Calculated properties

At the r2SCAN level, an O atom (bonded to 2 In and 2 Zn; 3.88 Å from the defect) at an O vacancy holding two H (charge +2; as one H on metal and a hydroxyl; the missing O was bonded to 1 Ga and 3 Zn; nearest metals Zn at 1.8 Å, Zn at 1.9 Å, Zn at 2.7 Å, Ga at 3.1 Å and In at 3.4 Å) in InGaZnO4 in the amorphous state (remark: not checked against measurements; a learned potential made the glass; without the cell's charged background, about 0.2 eV higher per unit of positive charge; with the core hole its sign may differ) shows an initial-state O 1s binding-energy shift (relative to its element's mean in the defect-free film) of 0.52 eV and an initial-state O 1s binding-energy shift (relative to the same atom without the defect) of 0.07 eV.